Crystal, Space group, Functional, Lowest optical phonon at the zone centre (negative if imaginary) [cm⁻¹], Mean lattice thermal conductivity at 300 K [W/(m K)], Lattice thermal conductivity across the c axis at 300 K [W/(m K)], Lattice thermal conductivity along the c axis at 300 K [W/(m K)], Mean lattice thermal conductivity at 300 K with a single isotope of each element [W/(m K)]
Ag1 Ba2 P1, R3m, r²SCAN, 54.15, 0.821, 0.896, 0.670, 0.822